With r2SCAN+rVV10, we obtain for ZrTaTe4 in C2/m a nearest neighbours (Ta–Te) of 2.81 Å and a nearest neighbours (Zr–Te) of 2.88 Å. With r2SCAN, we obtain for TiP-type HfP in P63/mmc a nearest neighbours (Hf–P) of 2.56 Å. With r2SCAN+rVV10, we obtain for C4H8CaO10P2 in P2/c a nearest neighbours (H–O) of 1.00 Å, a nearest neighbours (H–C) of 1.09 Å, a nearest neighbours (C–O) of 1.23 Å, a nearest neighbours (P–O) of 1.51 Å and a nearest neighbours (Ca–O) of 2.35 Å. Calculations on LuVO3 perovskite with r2SCAN+U yield a nearest neighbours (V–O) of 1.97 Å and a nearest neighbours (Lu–O) of 2.18 Å. With r2SCAN, we obtain for Mn3N in Amm2 a nearest neighbours (Mn–N) of 2.01 Å and a nearest neighbours (Mn–Mn) of 2.50 Å. With r2SCAN+rVV10, we obtain for YSbI6 in C2 a nearest neighbours (Sb–I) of 3.02 Å and a nearest neighbours (Y–I) of 3.02 Å. Calculations on Ba2NiO4 in I4/mmm with r2SCAN+U yield a nearest neighbours (Ni–O) of 1.92 Å and a nearest neighbours (Ba–O) of 2.71 Å. With r2SCAN, we obtain for NiIrO4 in I41md a nearest neighbours (Ni–O) of 1.88 Å and a nearest neighbours (Ir–O) of 1.90 Å. Calculations on LaNi2AsN in Cmcm with r2SCAN yield a nearest neighbours (Ni–N) of 1.96 Å, a nearest neighbours (Ni–As) of 2.38 Å and a nearest neighbours (La–N) of 2.57 Å. Calculations on post-perovskite MgGeO3 with r2SCAN yield a nearest neighbours (Ge–O) of 1.90 Å and a nearest neighbours (Mg–O) of 2.03 Å. Calculations on Sc7Si2Te2 in Imm2 with r2SCAN yield a nearest neighbours (Sc–Si) of 2.70 Å and a nearest neighbours (Sc–Te) of 2.85 Å. Calculations on Ti2Mo2C3 in C2/m with r2SCAN yield a nearest neighbours (Mo–C) of 2.09 Å and a nearest neighbours (Ti–C) of 2.10 Å. Calculations on rock-salt DyP with r2SCAN yield a nearest neighbours (Dy–P) of 2.83 Å. With r2SCAN, we obtain for K2SrP4O12 in I-4 a nearest neighbours (P–O) of 1.48 Å, a nearest neighbours (Sr–O) of 2.50 Å and a nearest neighbours (K–O) of 2.78 Å. Calculations on CuTa2(P2O7)3 in P21/c with r2SCAN yield a nearest neighbours (P–O) of 1.46 Å, a nearest neighbours (Cu–O) of 1.95 Å and a nearest neighbours (Ta–O) of 1.95 Å. Calculations on AgSnTeSe in R-3m with r2SCAN+rVV10 yield a nearest neighbours (Ag–Se) of 2.71 Å and a nearest neighbours (Sn–Te) of 2.93 Å. Calculations on CdNpO2(TeO3)2 in C2/m with r2SCAN+rVV10 yield a nearest neighbours (Np–O) of 1.78 Å, a nearest neighbours (Te–O) of 1.85 Å and a nearest neighbours (Cd–O) of 2.22 Å. With r2SCAN+U, we obtain for orthorhombic CaMnO3 a nearest neighbours (Mn–O) of 1.90 Å and a nearest neighbours (Ca–O) of 2.31 Å. Calculations on MgGa2S4 in R-3m with r2SCAN+rVV10 yield a nearest neighbours (Ga–S) of 2.18 Å and a nearest neighbours (Mg–S) of 2.53 Å. With r2SCAN, we obtain for Ti8C4O3 in C2/m a nearest neighbours (Ti–C) of 2.04 Å and a nearest neighbours (Ti–O) of 2.13 Å. With r2SCAN+U, we obtain for wurtzite CoO in P63mc a nearest neighbours (Co–O) of 1.98 Å. With r2SCAN, we obtain for Ba2CuF6 in I4/mmm a nearest neighbours (Cu–F) of 1.85 Å and a nearest neighbours (Ba–F) of 2.61 Å. With r2SCAN+rVV10, we obtain for RbLiPbS2 in C2/m a nearest neighbours (Li–S) of 2.43 Å, a nearest neighbours (Pb–S) of 2.62 Å and a nearest neighbours (Rb–S) of 3.26 Å. With r2SCAN, we obtain for Cd2GeSiP4 in I-4 a nearest neighbours (Si–P) of 2.26 Å, a nearest neighbours (Ge–P) of 2.34 Å and a nearest neighbours (Cd–P) of 2.56 Å. With r2SCAN, we obtain for Sr2RhO4 in I41/acd a nearest neighbours (Rh–O) of 1.96 Å and a nearest neighbours (Sr–O) of 2.46 Å. With r2SCAN+U+rVV10, we obtain for MnI2F in P-1 a nearest neighbours (Mn–F) of 1.96 Å and a nearest neighbours (Mn–I) of 2.73 Å. Calculations on BiTh2N2 in I4/mmm with r2SCAN yield a nearest neighbours (Th–N) of 2.34 Å and a nearest neighbours (Bi–Th) of 3.74 Å. With r2SCAN, we obtain for LiInMo3O8 in P3m1 a nearest neighbours (Li–O) of 1.81 Å, a nearest neighbours (Mo–O) of 1.96 Å and a nearest neighbours (In–O) of 2.15 Å. Calculations on BiGe4Te5 in Immm with r2SCAN+rVV10 yield a nearest neighbours (Ge–Te) of 2.91 Å and a nearest neighbours (Bi–Te) of 3.01 Å. With r2SCAN, we obtain for Ba2LaIrO6 in P42/m a nearest neighbours (Ir–O) of 1.92 Å, a nearest neighbours (La–O) of 2.32 Å and a nearest neighbours (Ba–O) of 2.84 Å. Calculations on Sr2FeReO6 in C2/m with r2SCAN+U yield a nearest neighbours (Re–O) of 1.90 Å, a nearest neighbours (Fe–O) of 2.02 Å and a nearest neighbours (Sr–O) of 2.60 Å. Calculations on rankinite (Ca3Si2O7) with r2SCAN yield a nearest neighbours (Si–O) of 1.61 Å and a nearest neighbours (Ca–O) of 2.27 Å.